DFT results

## Hg2Zn3S4Se in Cm
HISS results
calculated smallest direct gap: 2.091 eV

## tetragonal Fe2PtNi in #139
DFT-PBEsol results
elastic constant C12: 199.3 GPa
elastic constant C13: 170.5 GPa
elastic constant C33: 347.0 GPa
elastic constant C44: 129.0 GPa
largest spin moment on one atom: 2.743 μB
Poisson's ratio (Hill average): 0.304

## rhombohedral AgAlS2 in #166
hybrid DFT (HSE06) results
remark: doubtful: it includes the strain energy of another functional's geometry
energy of formation: -0.85 eV/atom

## tetragonal Hf2Ti3CN4 in #107, P_N defect (site 2 of 4), 1 out of 20
OFR2 results
density of states within about 0.4 eV of the Fermi level: 0.380 states/eV per atom

## monoclinic Sc4Te4Se in #12, (110) slab, thickness t = 15.1 Å
HISS results
work function: 3.63 eV

## trigonal Rh2Al3 in #164
SevenNet-0 (machine-learned potential) results
energy of formation: -0.94 eV/atom

## tetragonal Ti6C2N in #136, (100) slab, thickness t = 9.9 Å
DFT (r2SCAN) results
surface energy: 2.91 J/m2

## tetragonal BaAuSn3 in #107, In_Au defect, 1 out of 5
mTASK results
density of states within about 0.4 eV of the Fermi level: 0.267 states/eV per atom

## trigonal Li3AcP2 in #164
r²SCAN+D3(BJ)-ATM results
volume: 18.8 Å³/atom

## tetragonal Ti2NbZn3 in #123, (110) slab, thickness t = 7.9 Å
DFT (LDA) results
work function: 4.23 eV

## rhombohedral Mg2LaZn2Sn2 in #166, (11-20) slab, thickness t = 11.7 Å
r²SCAN+SOC results
remark: doubtful: it includes the strain energy of another functional's geometry
surface energy: 0.66 J/m2

## Ca2MgS3 in Immm, (001) surface, 11.6 Å film
hybrid DFT (HSE06) results
ionization energy: 4.85 eV